AgGaO2 (space group I-42d) was studied in PET-OMAD-S (machine-learned potential), where its lowest optical-branch frequency at the BZ center (negative for an imaginary mode) equals 56.65 cm^-1.

Within PET-OMAD-S+D3(BJ) (machine-learned potential), zinc-blende mercuric telluride (+2% strain along [111], no Poisson relaxation) is found to have an E_strained − E_unstrained of 2.979 meV atom⁻¹ and an applied uniaxial stress (σ > 0 for tension) of 1.363 GPa.

ZnCdGe2P3As (space group P1) was studied in r²SCAN+rVV10, where its mean atomic volume equals 21.6 Å³ per atom.

Within PBEsol, Ba2SSe3Sr2 (space group Pmmm) is found to have a polycrystalline longitudinal elastic wave velocity vl of 4.104 km/s, an isotropic aggregate VS of 2.365 km/s and a Debye temperature from elastic constants of 246.9 K.